Computed values

polar orthorhombic (Pca21) Hf0.5Zr0.5O2 with In on 12.5% of the cation sites and Ta on 12.5% of the cation sites, stress-free, one quasi-random Hf12Zr12In4Ta4O64 cell | HSE06 on r2SCAN+rVV10 geometries (remark: not checked against measurements) | theoretical band gap (counting any defect levels) 5.23 eV
HMe-amd adsorbed on Si-terminated MnP-type RhSi(011) (axes b < a < c), HMe-amd: N,N'-dimethylacetamidine | detailed balance with unit sticking on optB88-vdW//rev-vdW-DF2 (remark: the same calculation in rev-vdW-DF2 missed its lab check on binding energies) | log10 of the desorption rate constant in s⁻¹ (200 °C) -4.1 | log10 of the desorption rate constant in s⁻¹ (300 °C) -0.3 | log10 of the desorption rate constant in s⁻¹ (400 °C) 2.3
dissociation of adsorbed SiH2I into adsorbed SiHI and an adsorbed H atom on Ni-terminated δ-Ni2Si(100) (axes b < a < c) | RPBE//rev-vdW-DF2 (remark: a pose with a barely broken bond is lower) | activation barrier from the adsorbed reactant 0.50 eV
*CH3CCHC(CH3)O → *CH3CCHCCH3 + *O on the Al/Ni-terminated NiAl(110) facet | harmonic transition-state theory on optB88-vdW//rev-vdW-DF2 (remark: the same calculation in rev-vdW-DF2 missed its lab check on barriers) | log10 of the forward rate constant in s⁻¹ (200 °C) 9.6 | log10 of the forward rate constant in s⁻¹ (300 °C) 10.2 | log10 of the forward rate constant in s⁻¹ (400 °C) 10.7 | log10 of the backward rate constant in s⁻¹ (300 °C, per site at unit coverages) 5.6
c-BN, sulfur substitutional on nitrogen (S(N)), +1 charge state, 1 × 10²⁰ defects per cm³, excluding phonon scattering by free carriers | HSE06 (partly with r2SCAN force constants) + T-matrix and Boltzmann transport (remark: the same calculation in r2SCAN missed its lab check on dopants that give free carriers; the defect's scattering is probably a little low) | lattice thermal conductivity at 300 K (with only the defect's force-constant change) 766 W/(m K)
non-crystalline Al2O3 with 7.2 surface OH groups per square nanometer, reaction AcOH → OAc* + H* (by O-H scission; AcOH = acetic acid), A = 1.11 nm² per cell | HSE06-D3(BJ)//r2SCAN+rVV10 (remark: r2SCAN+rVV10 missed its lab check on barriers; includes a surface proton's move; one patch of a glass that a learned potential made; the slab has a lower form) | activation barrier (from the adsorbed state) 0.39 eV
oxygen vacancy in amorphous In–Ga–Zn–O (In:Ga:Zn = 3:2:1), mean over samples | HSE06 + transition-state theory with r2SCAN prefactors (remark: a learned potential made the glass; not checked against measurements) | log10 of the defect's diffusivity in cm²/s (at 100 °C, Fermi level at the conduction band minimum, with trapping at charge 0) -19.6 | log10 of the defect's diffusivity in cm²/s (at 200 °C, Fermi level at the conduction band minimum, with trapping at charge 0) -15.6 | log10 of the defect's diffusivity in cm²/s (at 300 °C, Fermi level at the conduction band minimum, with trapping at charge 0) -13.1 | log10 of the defect's diffusivity in cm²/s (at 400 °C, Fermi level at the conduction band minimum, with trapping at charge 0) -11.3
clean RuAl(110) slab, surface Al atom (bonded to 6 Ru and 4 Al, and to Cl and Nb of the adsorbate; level with the adsorbate-free surface's top heavy atom) beside reacted NbCl5 (split into Cl3Nb (on Al and Ru) and 2 × Cl (on Al and Ru)), θ = 1.00 nm⁻² | r2SCAN+rVV10 (remark: other products may be lower) | shortest bond length Al-Ru 2.50 Å | longest bond length Al-Ru 2.64 Å | shortest bond length Al-Al 2.92 Å | longest bond length Al-Al 2.96 Å | bond length Al-Cl (to the adsorbate) 2.39 Å | bond length Al-Nb (to the adsorbate) 3.24 Å